When the gas-phase reaction GeCl4 + H2O → GeCl3(OH) + HCl is calculated with ωB97M(2)//PBE0-D3(BJ) (remark: not checked against measurements; the barrier from the reactants' complex may be much higher), the enthalpy of activation at 298 K (one step, relative to separated reactants) is 96.4 kJ/mol.
When the gas-phase reaction BH2(nPr) → BH + C3H8 is calculated with PBE0-D3(BJ) (remark: not checked against measurements), the ΔH^‡(298 K), single step is 383.9 kJ/mol and the entropy of activation at 298 K and 1 bar (one step) is 2 J/(mol K).
When the gas-phase reaction Hf(CH3)2Cp2 + Si(OH)2(OSiH3)2 → Hf(OSi(OH)(OSiH3)2)(CH3)2Cp + CpH (second reactant: a molecular model of a geminal silanol; surface modeled: silica) is calculated with r2SCAN-D4//ωB97X-D3(BJ) (remark: not checked against measurements; part of the path wasn't followed, so the barrier may be higher), the enthalpy barrier at 298 K with respect to the free reactants on the singlet potential energy surface is 37.7 kJ/mol.
We ran r2SCAN-D4//ωB97X-D3(BJ) on the abstraction GeCl4(g) + SiCl3(g) → GeCl3(g) + SiCl4(g) (remark: the same calculation in ωB97M-V missed its lab check on activation energies) and found that its H(TS) − H(separated reactants) at 298 K on the doublet (S = 1/2) surface is 6.2 kJ/mol.
When the gas-phase silylation SiH2Cl2 + SiH2Cl2 → SiH2ClSiHCl2 + HCl is calculated with PBE0-D3(BJ)//ωB97X-D3(BJ) (remark: not checked against measurements), the enthalpy barrier at 298 K with respect to the free reactants on the singlet potential energy surface is 216.2 kJ/mol.
We ran r2SCAN-D4//ωB97X-D3(BJ) on the gas-phase addition VOCl3 + H2O → V(OH)2Cl3 (remark: not checked against measurements) and found that its enthalpy barrier at 298 K with respect to the free reactants on the singlet potential energy surface is 103.1 kJ/mol.
We ran ωB97M-V//PBE0-D3(BJ) on the gas-phase reaction Ga(NEt2)3 + HF → GaF(NEt2)2 + HNEt2 (remark: not checked against measurements; the reactants first form a complex; the barrier from the reactants' complex may be much higher) and found that its enthalpy of activation at 298 K (one step, relative to separated reactants) is -48.0 kJ/mol, its activation Gibbs energy ΔG‡ at 298 K and 1 bar for a single step, with separated reactants as the zero of energy is -5 kJ/mol, its activation Gibbs energy ΔG‡ at 500 K and 1 bar for a single step, with separated reactants as the zero of energy is 27 kJ/mol and its activation Gibbs energy ΔG‡ at 700 K and 1 bar for a single step, with separated reactants as the zero of energy is 58 kJ/mol.
We ran ωB97M-V//PBE0-D3(BJ) on the gas-phase reaction WO2F2 + SiH4 → WO2HF + SiH3F (remark: not checked against measurements) and found that its enthalpy of activation at 298 K (one step, relative to separated reactants) is 62.9 kJ/mol, its activation Gibbs energy ΔG‡ at 298 K and 1 bar for a single step, with separated reactants as the zero of energy is 104 kJ/mol, its activation Gibbs energy ΔG‡ at 500 K and 1 bar for a single step, with separated reactants as the zero of energy is 133 kJ/mol and its activation Gibbs energy ΔG‡ at 700 K and 1 bar for a single step, with separated reactants as the zero of energy is 163 kJ/mol.
When the gas-phase protolysis MoO2F2 + HCl → MoO2ClF + HF is calculated with CCSD(T)//ωB97X-D3(BJ) (remark: the same calculation in ωB97M-V missed its lab check on activation energies; its basis overbinds saddles with such heavy atoms, so the barrier is probably too low), the enthalpy barrier at 298 K with respect to the free reactants on the singlet potential energy surface is 31.5 kJ/mol.
We ran r2SCAN-D4//PBE0-D3(BJ) on the gas-phase reaction ZrCl3(NHEt) → ZrHCl3 + HN=CHMe (remark: not checked against measurements; the saddle lies below the separated products) and found that its ΔH^‡(298 K), single step is 157.9 kJ/mol.
We ran PW6B95-D3(BJ)//ωB97X-D3(BJ) on the gas-phase reaction Al(CH3)3 + HOSiH2OSiH2OH → Al(OSiH2OSiH2OH)(CH3)2 + CH4 (second reactant: a molecular model of a pair of neighbouring silanols; surface modeled: silica) (remark: not checked against measurements; a proton relay through the neighboring OH wasn't searched, and can be far lower) and found that its enthalpy barrier at 298 K with respect to the free reactants on the singlet potential energy surface is -32.9 kJ/mol.
When the gas-phase reaction Cu(OMe) → CuH + HCHO is calculated with ωB97M(2)//PBE0-D3(BJ) (remark: not checked against measurements), the ΔH^‡(298 K), single step is 106.6 kJ/mol.